A N-for-O substitution paired with a N-for-O substitution (NO–NO) in monoclinic zirconium dioxide (charge +2, spin 1, on the O site with 3 Zr at a mean 2.09 Å and the O site with 3 Zr at a mean 2.09 Å, about C1 symmetry, nucleus: Zr with 5 O at 2.03 to 2.17 Å and 2 N at 2.23 to 2.38 Å, 2.23 Å from the atom with the most spin) was studied in PBEsol on HSE06 geometries (remark: the ground state is unsure; the sign means little, as η is near 1), where its quadrupole coupling eQVzz/h of ⁹¹Zr equals 38.5 MHz.

Within hybrid DFT (HSE06), a Sc-for-Hf substitution paired with an Al-for-Zr substitution (ScHf–AlZr) in ordered Hf$_{0.5}$Zr$_{0.5}$O$_2$ in Pc (polar orthorhombic phase, Hf and Zr in alternate (001) planes, charge -1, spin 1/2, about C1 symmetry, nucleus: Zr with 7 O at 2.03 to 2.31 Å, 4.72 Å from the atom with the most spin) (remark: this charge is never the stable one) is found to have a quadrupole coupling eQVzz/h of ⁹¹Zr of 23.7 MHz, a field-gradient asymmetry η of 0.84 and a net spin on the atom (in its Voronoi cell) of 0.001 electrons.